{"compound": "gas-phase reaction SnCl(NMe2)3 → SnCl(NMe2)2 + NMe2", "method": "PBE0-D3(BJ)", "Sn-N bond length to the leaving ligand in the reactant [Å]": 2.006, "Wiberg-Mayer bond order to the leaving group (total)": 0.82, "relaxed force constant (1/compliance constant) of the scissile bond [N/m]": 272, "sum of Bader atomic charges over the leaving ligand in the reactant [e]": -0.50, "D_e (frozen fragment geometries) [kJ/mol]": 261}
{"compound": "the gas-phase reaction Sn(NH2)(NMe2)3 → Sn(NH2)(NMe2)2 + NMe2", "method": "PBE0-D3(BJ)", "Sn-N bond length to the leaving ligand in the reactant [Å]": 2.020, "Wiberg-Mayer bond order to the leaving group (total)": 0.78, "relaxed force constant (1/compliance constant) of the scissile bond [N/m]": 260, "sum of Bader atomic charges over the leaving ligand in the reactant [e]": -0.54, "D_e (frozen fragment geometries) [kJ/mol]": 260}
{"compound": "gas-phase reaction SnMe2(NMe2)2 → SnMe2(NMe2) + NMe2", "method": "PBE0-D3(BJ)", "Sn-N bond length to the leaving ligand in the reactant [Å]": 2.043, "Wiberg-Mayer bond order to the leaving group (total)": 0.76, "relaxed force constant (1/compliance constant) of the scissile bond [N/m]": 246, "sum of Bader atomic charges over the leaving ligand in the reactant [e]": -0.57, "D_e (frozen fragment geometries) [kJ/mol]": 258}
{"compound": "gas-phase reaction SnCl3(NCO) → SnCl3 + NCO", "method": "PBE0-D3(BJ)", "Sn-N bond length to the leaving ligand in the reactant [Å]": 1.987, "Wiberg-Mayer bond order to the leaving group (total)": 0.71, "relaxed force constant (1/compliance constant) of the scissile bond [N/m]": 291, "sum of Bader atomic charges over the leaving ligand in the reactant [e]": -0.59, "D_e (frozen fragment geometries) [kJ/mol]": 346}
{"compound": "gas-phase reaction SnCl2(NCMe) → SnCl2 + MeCN", "system": "NCMe: acetonitrile", "method": "PBE0-D3(BJ)", "Sn-N bond length to the leaving ligand in the reactant [Å]": 2.507, "Wiberg-Mayer bond order to the leaving group (total)": 0.27, "relaxed force constant (1/compliance constant) of the scissile bond [N/m]": 28, "sum of Bader atomic charges over the leaving ligand in the reactant [e]": 0.05, "D_e (frozen fragment geometries) [kJ/mol]": 67}
{"compound": "the gas-phase reaction SnCl2(NHMe2) → SnCl2 + HNMe2", "method": "PBE0-D3(BJ)", "Sn-N bond length to the leaving ligand in the reactant [Å]": 2.360, "Wiberg-Mayer bond order to the leaving group (total)": 0.44, "relaxed force constant (1/compliance constant) of the scissile bond [N/m]": 83, "sum of Bader atomic charges over the leaving ligand in the reactant [e]": 0.13, "D_e (frozen fragment geometries) [kJ/mol]": 127}
{"compound": "gas-phase reaction SnMe3(NHEt) → SnMe3 + NHEt", "method": "PBE0-D3(BJ)", "Sn-N bond length to the leaving ligand in the reactant [Å]": 2.040, "Wiberg-Mayer bond order to the leaving group (total)": 0.82, "relaxed force constant (1/compliance constant) of the scissile bond [N/m]": 254, "sum of Bader atomic charges over the leaving ligand in the reactant [e]": -0.57, "D_e (frozen fragment geometries) [kJ/mol]": 300}
{"compound": "the gas-phase reaction Sn(NMe2)2(OiPr)2 → Sn(NMe2)(OiPr)2 + NMe2", "method": "PBE0-D3(BJ)", "Sn-N bond length to the leaving ligand in the reactant [Å]": 2.002, "Wiberg-Mayer bond order to the leaving group (total)": 0.82, "relaxed force constant (1/compliance constant) of the scissile bond [N/m]": 283, "sum of Bader atomic charges over the leaving ligand in the reactant [e]": -0.51, "D_e (frozen fragment geometries) [kJ/mol]": 269}
{"compound": "the gas-phase reaction Sn(NH2)3(NMe2) → Sn(NH2)3 + NMe2", "method": "PBE0-D3(BJ)", "Sn-N bond length to the leaving ligand in the reactant [Å]": 2.017, "Wiberg-Mayer bond order to the leaving group (total)": 0.78, "relaxed force constant (1/compliance constant) of the scissile bond [N/m]": 271, "sum of Bader atomic charges over the leaving ligand in the reactant [e]": -0.54, "D_e (frozen fragment geometries) [kJ/mol]": 264}
{"compound": "gas-phase reaction Sn(NH2)3(NMe2) → Sn(NH2)2(NMe2) + NH2", "method": "PBE0-D3(BJ)", "Sn-N bond length to the leaving ligand in the reactant [Å]": 2.026, "Wiberg-Mayer bond order to the leaving group (total)": 0.82, "relaxed force constant (1/compliance constant) of the scissile bond [N/m]": 261, "sum of Bader atomic charges over the leaving ligand in the reactant [e]": -0.54, "D_e (frozen fragment geometries) [kJ/mol]": 323}